KNaIn2Si2 (space group #99) by PET-OMat-S (machine-learned potential) -> volume 27.8 Å³ per atom
YScO2 (space group #166) by r²SCAN+D3(BJ) -> volume 16.5 Å³ per atom
LaYTa2O8 (space group #3), under biaxial strain of -2.4% in the (001) plane by DFT-PBEsol -> volume 12.5 Å³ per atom
In7N2P4As (space group #160), -0.75% [11-20] uniaxial strain by PET-MAD-S 1.6 (machine-learned potential) -> volume 22.8 Å³ per atom